Calculated properties

| formula | space group | case | measured | functional | remark | result |
|---|---|---|---|---|---|---|
| cubic tricopper nitride | - | - | band gap = 1.75 eV | OFR2 | doubtful: the gap is so narrow that the bands may be crossed or inverted | calculated electronic band gap 0.13 eV |
| Au₃Hf₂Rh | No. 99 | - | - | LDA | doubtful: it includes the strain energy of another functional's geometry | ΔH_f -0.71 eV/atom |
| ordered Sn₀.₁₂₅Ge₀.₁₂₅Si₀.₇₅ | No. 111 | (001) biaxial strain, ε = -2.4% | - | PBEsol | - | volume per atom 21.3 Å^3/atom |
| FeIrPt₂ | No. 47 | - | - | PBEsol+SOC | not the ground state | magnetization M 0.80 μB per atom |
| Ba3CaSn2Bi2 | Fmmm | - | - | r2SCAN | - | D_calc 6.391 g cm⁻³; nearest-neighbor distance averaged over all atoms 3.639 angstrom; a-axis length 9.661 angstrom; lattice constant b 10.89 angstrom; length of lattice vector c 10.94 angstrom; average distance from Ca to its 12 nearest neighbors 3.716 angstrom |
| Ni₂VZn | No. 123 | - | - | r2SCAN | - | phonon-limited basal-plane resistivity at 300 K 15.12 μΩ-cm; c-axis electron-phonon resistivity at 300 K 9.819 μΩ-cm; electron-phonon coupling strength λ 0.293; electronic MFP λ_e (T = 300 K) 9.071 nm |
| MoPt₃ | No. 221 | - | - | TM | - | density of electronic states g(E) within roughly 0.2 eV on either side of the Fermi level 0.894 states/eV per atom; ⟨v_F⟩ 3.487 10⁵ m/s; spin polarization ratio near the Fermi energy 39.81 %; largest local magnetic moment (spin contribution) 1.409 μ_B |
| C₂H₆Zn | No. 14 | at a pressure of 1.5 GPa | - | HSE06+D3 | - | lowest optical phonon frequency at Γ (imaginary shown as negative) 63.06 cm^-1 |
| Ag₃Sc₂ | No. 139 | at a pressure of 7.5 GPa | - | r2SCAN | - | lowest optical phonon frequency at Γ (imaginary shown as negative) 101.7 cm^-1 |
| ordered In₀.₄Ga₀.₆Sb | No. 119 | - | - | r2SCAN | - | lowest optical phonon frequency at Γ (imaginary shown as negative) 36.32 cm^-1 |
| ZrO₂ (zirconium(IV) oxide) | No. 12 | - | ZrO2 (phase not stated): formation enthalpy = -1100.8 kJ/mol (298 K) | HSE06 | doubtful: it includes the strain energy of another functional's geometry | ΔH_f -3.54 eV/atom |
| GaN₅Sc₃Y | No. 160 | - | - | PET-OMat-S (machine-learned potential) | - | stiffness matrix element C44 76.89 GPa; Poisson's ratio (Voigt–Reuss–Hill average) 0.289; polycrystalline longitudinal elastic wave velocity v_l 7.655 km/s; transverse sound velocity v_t of the polycrystalline aggregate 4.168 km/s; θ_D from the mean sound velocity 607.9 K |
| CuHg₂ScTe₄ | No. 8 | - | - | MACE-MPA-0 (machine-learned potential) | - | shear modulus (VRH average) 11.02 GPa; VRH Young's modulus 29.93 GPa; Poisson's ratio (Voigt–Reuss–Hill average) 0.358; polycrystalline longitudinal elastic wave velocity v_l 2.831 km/s; transverse sound velocity v_t of the polycrystalline aggregate 1.332 km/s; θ_D from the mean sound velocity 137.7 K |
| STe₅Zr₃ | No. 156 | - | - | rVV10 | - | volume per atom 30.0 Å^3/atom |
| Ag₂SrTe₂ | No. 139 | - | - | r2SCAN | - | ΔH_f -0.80 eV/atom |
| ordered Ba₀.₅Sr₀.₅ZrO₃ | No. 121 | - | - | AM05 | - | electron band mass 0.69 m_e |
| AlCo₂Ni | No. 123 | -3% axial strain in the [110] direction | - | r²SCAN+SOC | - | calculated electronic band gap 0.00 eV |
| B2NP | I-42d | - | - | PBEsol | - | transverse sound velocity v_t of the polycrystalline aggregate 8.320 km/s; θ_D from the mean sound velocity 1333 K |
| CoFe₂ | No. 139 | at a pressure of 12 GPa | - | LDA | - | density of electronic states g(E) within roughly 0.2 eV on either side of the Fermi level 0.752 states/eV per atom; ⟨v_F⟩ 3.740 10⁵ m/s; spin polarization ratio near the Fermi energy -28.56 %; largest local magnetic moment (spin contribution) 2.513 μ_B |
| BInN₂ | No. 115 | - | - | PET-MAD-S 1.6+D3(BJ) (machine-learned potential) | - | stiffness matrix element C44 88.86 GPa; Poisson's ratio (Voigt–Reuss–Hill average) 0.305; polycrystalline longitudinal elastic wave velocity v_l 7.471 km/s; transverse sound velocity v_t of the polycrystalline aggregate 3.959 km/s; θ_D from the mean sound velocity 614.3 K |
| CaPZn | No. 12 | +2% axial strain in the [010] direction | - | HSE12s | - | lowest optical phonon frequency at Γ (imaginary shown as negative) 123.7 cm^-1 |
| Cs₂I₄InNa | No. 10 | (001)-plane biaxial strain: +3%, cell clamped out of plane | - | PBEsol | - | lowest optical phonon frequency at Γ (imaginary shown as negative) 17.93 cm^-1; average electronic part of the relative permittivity 3.620; mean long-wavelength refractive index 1.903 |
| AgHgLiS₄Si | No. 82 | - | - | PBEsol | - | stiffness matrix element C13 43.30 GPa; stiffness matrix element C33 65.95 GPa; stiffness matrix element C44 20.90 GPa; Poisson's ratio (Voigt–Reuss–Hill average) 0.345; polycrystalline longitudinal elastic wave velocity v_l 4.096 km/s; transverse sound velocity v_t of the polycrystalline aggregate 1.993 km/s |
| Au (gold) | No. 225 | +0.75% axial strain in the [111] direction | unstrained Au (Fm-3m): density = 19.3 g/cm³ (pure); unstrained Au (fcc, Fm-3m): a = 4.079 Å (298 K, X-ray diffraction) | r2SCAN | - | a-axis length 4.123 angstrom; D_calc 18.66 g cm⁻³; nearest-neighbor distance averaged over all atoms 2.905 angstrom; shortest Au nearest-neighbour distance 2.905 angstrom; largest Au–ligand distance in the first coordination shell 2.927 angstrom |